Crystal & Symmetry & System & Theory & Result \\
\hline
Zr$_{3}$C$_{2}$N & P6$_{3}$22, #182 & - & MACE-MPA-0 (machine-learned potential) & formation enthalpy -1.09 eV atom⁻¹ \\
Zn$_{2}$HgCdP$_{2}$BrCl & Cm, #8 & - & HSE03 & calculated band gap E$_{g}$ 2.01 eV \\
HgCdZn2S4 & P3m1 & Cu substituting for Zn (site 2 of 2), 1 in 8 & SevenNet-0+D3(BJ) (machine-learned potential) & substitutional energy 1.40 eV \\
rock-salt yttrium monoantimonide & Fm-3m, #225 & - & WC & density of states within about 0.4 eV of the Fermi energy 0.167 states/eV per atom \\